## Pb3STeSe (No. 63)
optB86b-vdW results
remark: doubtful: the cell and its end members may not have kept one structure
mixing energy relative to Pb3SSe2 and Pb3STe2 in the I4/mmm structure: 15.03 meV per atom